First-principles data

We ran DFT (r2SCAN) on the (1 1 1) surface of Hf<sub>2</sub>ZrGe<sub>2</sub> [P4/mbm, #127] and found that its surface formation energy is 1.93 J m-2.